Simulation summary

LaGaSe2 in Pmc21, (010) surface, 11.6 Å film by PBEsol => surface energy 0.86 J/m²
Ag₂Si₄Y₃(010) surface in C2/m, film thickness 4.2 Å by LDA (remark: doubtful: it includes the strain energy of another functional's geometry) => surface energy 1.39 J/m²
NaBa2O6I in Fm-3m, (110) surface, 5.9 Å film by r²SCAN => surface energy 0.86 J/m²
HgNa(001) surface in Cmcm, film thickness 10.3 Å by PBEsol => surface energy 0.32 J/m²
HPbOI in Pnma, (010) surface, 8.3 Å film by HSE06 => surface energy 0.17 J/m²
Ba₂S₃Sr(101̄0) surface in P3̄m1, film thickness 11.4 Å by HSE06 => surface energy 0.94 J/m²
YWN3 in Ama2, (010) surface, 14.5 Å film by r2SCAN+SOC (remark: doubtful: it includes the strain energy of another functional's geometry) => surface energy 1.09 J/m²
ordered Rb₀.₆Li₀.₄I(010) surface in Immm, film thickness 12.2 Å by r²SCAN => surface energy 0.10 J/m²
FeNi₆(101̄1) surface in R3̄, film thickness 8.2 Å by r2SCAN+rVV10 => surface energy 2.98 J/m²
Ti3Cu2Al4 in C2/m, (001) surface, 13.5 Å film by BEEF-vdW (remark: doubtful: it includes the strain energy of another functional's geometry) => surface energy 1.70 J/m²
ordered Cd₀.₄Zn₀.₆S₀.₂Te₀.₈(112̄0) surface in R3m, film thickness 6.5 Å by HSE06 => surface energy 0.20 J/m²
Pd3Ag4 in Immm, (100) surface, 7.0 Å film by PBEsol => surface energy 1.51 J/m²